Simulation summary

LAK on r²SCAN geometries predicts that interstitial H (charge 0; as H on metal; nearest metals Zn at 1.7 Å, Zn at 2.3 Å, Zn at 2.9 Å, Ga at 3.1 Å and In at 3.4 Å) in amorphous InGaZnO4 of low density (5.24 g/cm³) (remark: not checked against measurements; a learned potential made the glass; this form is never the stable one in HSE06) has a standard deviation of the whole ESR pattern from In, Ga and H hyperfine splittings of 19.3 mT, a standard deviation of the whole ESR pattern from In, Ga and H hyperfine splittings (without the nucleus that adds most) of 4.9 mT and a participation ratio of the spin (as a share of a cell of about 170 atoms) of 0.031.